{"formula": "matlockite-type barium fluoride chloride", "case": "(001) slab, terminated by Cl over Ba", "xc": "DFT (r2SCAN)", "outer atoms move out from slab middle (Cl) [Å]": 0.01}
{"formula": "In3SeS3", "sg": "No. 217", "case": "(110) slab, terminated by half a layer of In2Se2S2 over In3SeS3", "xc": "DFT (r2SCAN)", "outer atoms move out from slab middle (In) [Å]": -0.32, "outer atoms move out from slab middle (Se) [Å]": 0.32, "outer atoms move out from slab middle (S) [Å]": 0.25}
{"formula": "GaRhF6", "sg": "R-3", "case": "(10-11) surface, ending in half a plane of Ga over F", "xc": "DFT (r2SCAN)", "outer atoms move out from slab middle (Ga) [Å]": -0.51}
{"formula": "Sr3Ni4Ge4", "sg": "No. 71", "case": "(100) slab, terminated by Sr3Ni4Ge4 over Sr3Ni4Ge4", "xc": "DFT (r2SCAN)", "outer atoms move out from slab middle (Ni) [Å]": -0.27}
{"formula": "Ta2Si", "sg": "Pnma", "case": "(001) surface, ending in Ta over Si", "xc": "DFT (r2SCAN)", "outer atoms move out from slab middle (Ta) [Å]": -0.38}
{"formula": "dithorium oxide phosphate", "sg": "No. 64", "case": "(001) slab, terminated by O over P", "xc": "DFT (r2SCAN)", "outer atoms move out from slab middle (O) [Å]": -0.03}
{"formula": "KLi2BO3", "sg": "No. 62", "case": "(011) slab, terminated by K over Li and O", "xc": "DFT (r2SCAN)", "outer atoms move out from slab middle (K) [Å]": -0.85}
{"formula": "Ga4TiO8", "sg": "No. 12", "case": "(001) slab, terminated by O over Ga", "xc": "DFT (r2SCAN)", "outer atoms move out from slab middle (O) [Å]": -0.06}
{"formula": "C", "sg": "Fd-3m", "case": "(110) surface, ending in C over C", "xc": "DFT (r2SCAN)", "outer atoms move out from slab middle (C) [Å]": -0.17}
{"formula": "zircon-type erbium vanadate", "case": "(110) slab, terminated by 2 O over ErV", "xc": "DFT (r2SCAN)", "outer atoms move out from slab middle (O) [Å]": 0.04}
{"formula": "NaPrTiO4", "sg": "P4/nmm", "case": "(101) surface, ending in O (out of TiO) over Ti (out of TiO) and 2 O", "xc": "DFT (r2SCAN)", "outer atoms move out from slab middle (O) [Å]": 0.30}
{"formula": "Ti5Si4", "sg": "P41212", "case": "(110) surface, ending in half a plane of Ti over 2 Si", "xc": "DFT (r2SCAN)", "outer atoms move out from slab middle (Ti) [Å]": -0.19}